Calculated properties

An O atom (bonded to 1 Ga and 3 Zn; 3.20 Å from the defect) at an O vacancy (charge +2; the missing O was bonded to 4 Zn; nearest metals Zn at 2.1 Å, Zn at 2.4 Å, Zn at 2.5 Å, Zn at 2.5 Å and Zn at 3.0 Å) in a-Ga-Zn-O (cation ratio Ga:Zn = 1:5) was studied in HSE06 on r2SCAN geometries (remark: such values missed their lab check; a learned potential made the glass), where its ¹⁷O QCC (C_Q) equals 3.44 MHz. Within LAK on r2SCAN geometries, an O atom (bonded to 3 In and 1 Zn; 3.86 Å from the defect) at interstitial H (charge +1; as a hydroxyl; nearest metals Ga at 2.4 Å, Zn at 2.5 Å, In at 2.6 Å, In at 3.1 Å and Zn at 3.1 Å) in InGaZnO4 (amorphous, quench rate = 3 K/ps) (remark: such values missed their lab check; a learned potential made the glass) is found to have a ¹⁷O QCC (C_Q) of 1.52 MHz. An O atom (bonded to 1 Ga and 2 Zn; to 1 Ga and 3 Zn without the defect; 1.77 Å from the defect) at interstitial H (charge +1; as a hydroxyl; nearest metals Zn at 2.3 Å, Zn at 2.4 Å, Zn at 2.5 Å, Zn at 2.6 Å and In at 2.8 Å) in a-InGaZnO (In:Ga:Zn = 1:3:6) was studied in HSE06 on r2SCAN geometries (remark: such values missed their lab check; a learned potential made the glass; includes a lasting rearrangement of the glass), where its ¹⁷O QCC (C_Q) equals 5.12 MHz. Within HSE06 on r2SCAN geometries, an O atom (bonded to 1 Ga and 2 Zn at 1.82 to 2.10 Å) in amorphous In-Ga-Zn oxide (In:Ga:Zn = 3:2:1) (defect-free, quenched sample 3) (remark: such values missed their lab check; a learned potential made the glass) is found to have a ¹⁷O QCC (C_Q) of 4.48 MHz.